Simulation summary

Within RPBE ΔSCF on r2SCAN+rVV10 geometries, a surface Ru atom (bonded to 9 Ru, and to Ru of the adsorbate; level with the adsorbate-free surface's top heavy atom) beside intact adsorbed RuCp2 on bare Ru(0001) (coverage 0.99 per nm²) (remark: its lab check passed, but had no case like this; partly dissociated, with a bond stretched by over 18%; at best metastable, as a reacted form is lower) is found to have a Ru 3d5/2 BE (vs. EF, one-point calibration to experiment) of 279.65 eV and a ruthenium 3d5/2 core-electron binding energy shift (ΔCEBE) from the same level in the substrate of -0.35 eV.